Simulation summary

With DFT (r2SCAN), we obtain for Ir-site Re in IrAl (space group Pm-3m) a q$_{Bader}$(Re) of -2.47 e, a magnetic moment on the Re atom of 0 μ_B, an Ω$_{rel}$ of 0.1 Å3, a d$_{min}$(Re-Al) of 2.56 Å and a d$_{min}$(Re-Ir) of 3.03 Å.